Calculated properties

When hexagonal SrCa5Se6 (P-62m) is calculated with DFT (LDA) (remark: doubtful: it includes the strain energy of another functional's geometry), the mixing energy relative to CaSe and SrSe in the P63/mmc structure is 6.774 meV atom⁻¹.